Simulation summary

Task: estimate the r2SCAN+SOC result for a neutral Ge vacancy (site 3 of 6) in Sn3Ge7Si2 in C2 (36-atom cell, from the pure elements) (remark: doubtful: it includes the strain energy of another functional's geometry).
Answer: formation enthalpy 2.77 eV

Q: What does r2SCAN+rVV10 give for a neutral Ni vacancy in Cu2NiSnO4 in P2/m (32-atom cell, from the pure elements)?
A: The formation enthalpy is 2.67 eV.